Computed values

Crystal, Symmetry, Case, Method, Remark, Result
Fe2C, -, "(010) film, about 10 Å thick, with Cr for the outermost Fe", HSE06, -, calculated band gap Eg 0.00 eV
I1 O6 Pb1 Sc1, P312, -, PBEsol, -, E_f -1.58 eV/atom
Ge4 Mo9 Si2 W1, P1, "V_Mo^× (site 2 of 8), 32 atoms per supercell, pure elements as reference", PET-MAD-S 1.6 (machine-learned potential), -, E_form 1.25 eV
S3 Sb2, P-1, "nanosheet, 2-layer slab", rVV10, -, ionization potential 5.54 eV
M-carbon (C), -, -, PBEsol, -, a-axis lattice constant 9.133 angstrom; length of lattice vector b 2.509 angstrom; unit-cell edge length c 4.126 angstrom
Cs3 K2 Rb1 Sb2, P3m1, -, r2SCAN, -, min. optical phonon freq. at Γ (imag. as negative) 29.64 1/cm
Cl1 Cu6 O8 Y1, Fm-3m, "Zn_Cu, site fraction 1/12", SG4, -, mean density of states in a window of roughly ±0.4 eV centred on EF 0.424 states/eV per atom
Ag1 Cu1, R-3m, "Ni_Cu (site 2 of 3), doped with 20% nickel", r2SCAN, -, mean density of states in a window of roughly ±0.4 eV centred on EF 0.412 states/eV per atom; spin polarisation of the electronic states near the Fermi level -26.47 %; total magnetic moment per cell 0.466 μ_B; highest spin magnetic moment among all atomic sites 0.519 μ_B
Ti1 Y8, I4/mmm, "(100) surface plane, 10.4-Å-thick slab", r2SCAN, -, electron work function 3.04 eV
Br2 Cl2 Cs2 I2 Ta1, Fmmm, -, optB88-vdW, "doubtful: a missing or small moment may come from starting with too little spin, or none", mean density of states in a window of roughly ±0.4 eV centred on EF 0.771 states/eV per atom
Cu6 La2 Sr1, -, "thin (10-10)-oriented layer, t_film ≈ 13 Å, surface ∥ parent {11-20}_hex, Li replacing the outermost Cu", PBEsol, -, avg. NN distance rNN 2.704 angstrom; vertical distance between the top and bottom atoms 12.51 angstrom; first-neighbor distance from a substitutional site to the film's host atoms 3.269 angstrom
Hf1 S4 Ti1, -, nanosheet, r2SCAN, -, ionization potential 6.44 eV
TaW2S5Se, Cm, -, rVV10, -, E_f -0.91 eV/atom
Cd1 K4 P2, R-3m, -, r2SCAN, -, E_f -0.47 eV/atom
Ba2 Ni1 O6 U1, Fm-3m, -, TM, -, E_f -2.80 eV/atom
O5 Sc2 Sr2, C2/m, "(010) surface plane, 4.1-Å-thick slab", BLYP, doubtful: it includes the strain energy of another functional's geometry, E_surf 0.90 J/m²
Ca1 Cu2 Sb2 Sr3, P-4m2, -, SevenNet-l3i5+D3(BJ) (machine-learned potential), -, atomic volume 27.9 Å^3/atom
C1 N3 Nb4 Ru4, I4mm, -, GAM, -, "mean density of states in a window of roughly ±0.4 eV centred on EF 0.713 states/eV per atom; energy of mixing ΔE_mix (reference states: NbRuN and NbRuC, both in space group P4/nmm) 6.429 meV atom⁻¹"
B3PAsSb, Cm, "(010) surface, 3.4 Å film", LDA, doubtful: it includes the strain energy of another functional's geometry, E_surf 1.28 J/m²
Ga3 Hf3 Sb3 Ti7, P-62m, -, r2SCAN, -, mean density of states in a window of roughly ±0.4 eV centred on EF 0.685 states/eV per atom
As1 Ca1 F1 Mg1 O4, C2/c, "P_As, site fraction 1/4", PBEsol, -, substitution energy E_sub -3.85 eV
Ti4CO, I41md, "(110) surface, 4.9 Å film", HISS, doubtful: it includes the strain energy of another functional's geometry, E_surf 2.83 J/m²
Ca1 Zn5 Zr4, P4/mmm, "(101) surface plane, 6.6-Å-thick slab", r2SCAN, -, E_surf 1.74 J/m²
Al3 As1 In5 P7, R3m, "Sn_P (site 6 of 7), site fraction 1/28", PET-OMat-S (machine-learned potential), -, substitution energy E_sub 1.67 eV